formula, space group, case, theory, result
Ca3InGa intermetallic, Cmcm, -, HSEsol, calculated electronic band gap 0.0 eV
VWAl intermetallic, P3m1, "(11-20) surface plane, 6.5 Å thick film", vdW-DF-C09, work function Φ 4.5 eV